Crystal  Space group  System  Functional  Result
ScMoAs2  P-6m2  at 7.5 GPa  PBEsol  length of lattice vector a 3.606 angstrom; c 12.13 angstrom; D$_{calc}$ 7.066 g/cm³; mean nearest-neighbour (NN) spacing 2.544 angstrom; average Mo-site bond length (6 nearest neighbors) 2.535 angstrom
tetragonal Sr$_{2}$HfTiO$_{6}$  P4/mmm  at p = 15 GPa  PBE  (V − V$_{0}$)/V$_{0}$ -7.492 %